Na2SbF5 (P212121): calculated and measured properties

Density: calculated: DFT-r2SCAN 3.59 g/cm³ | expt.: 3.541 g/cm³ (orthorhombic, X-ray)